| formula | system | method | remark | Ga 2p3/2 core ionization energy (relative to the vacuum level of the surface with no adsorbate, calibrated using one experimental peak) [eV] |
|---|---|---|---|---|
| bare GaN(10-10) | surface Ga atom (bonded to 3 N, and to F of the adsorbate; 0.2 Å below the adsorbate-free surface's top heavy atom) beside reacted hexafluoroacetylacetone (enol) (split into C5HF6O2 (on Ga and N) and H (on N)), coverage 1.01 per nm² | PBEsol ΔSCF on r²SCAN+rVV10 geometries | its lab check passed, but had no case like this; its calibration, in a metal, may not carry over; other products may be lower | 1122.78 |